Calculated properties

Q: What does DD-PBE0 on HSE06 geometries give for the V_Hf–V_O center in polar orthorhombic hafnium dioxide (Pca2_1) (net charge -1, electron spin 1/2, host O site with 3 bonds to Hf averaging 2.10 Å, symmetry close to C1) (remark: this charge is never the stable one; the electron may be partly the host's own)?
A: The net unpaired spin on all hafnium atoms combined is -0.03 electrons and the net unpaired spin on all oxygen atoms combined is 1.03 electrons.